Simulation summary

1. monoclinic RbCuCl$_{4}$ in #15: r²SCAN+rVV10 ΔH$_{f}$ -1.22 eV/atom
2. hexagonal Ac$_{2}$Ni$_{2}$I in #187: r²SCAN+rVV10 ΔH$_{f}$ -0.74 eV/atom